With HSE, we obtain for Co2Zr2HfSc2 (P1) a calculated electronic band gap of 0.00 eV.
With HSE, we obtain for MnCa2I6 (P-31m) (under 2 GPa pressure) a calculated electronic band gap of 3.88 eV.
With optPBE-vdW, we obtain for AsS2 (C2/m) a calculated electronic band gap of 0.86 eV.
With evGW0@PBEsol, we obtain for SnBrI (Pnma) (ε_biax = +1% in the (001) plane) a calculated electronic band gap of 3.37 eV.
With HSE12s, we obtain for Cu2MgCaAs2 (P-3m1) (same cell size and shape as CaMgCu2P2) a calculated electronic band gap of 0.00 eV.
With r²SCAN, we obtain for CdZnCsBO3Cl2 (R3) (under 0.5 GPa pressure) a calculated electronic band gap of 3.66 eV.
Calculations on Cd2UO5 (C2/c) (ε_biax = +1% in the (001) plane) with HISS+SOC yield a calculated electronic band gap of 4.50 eV.
Calculations on V6Cr5Tl (Immm) with r²SCAN yield a calculated electronic band gap of 0.00 eV.